Ca₃SnSe₄ (P4/mmm, tetragonal), (110) slab, 5.9 Å thin film; HSE06; ionization energy 4.57 eV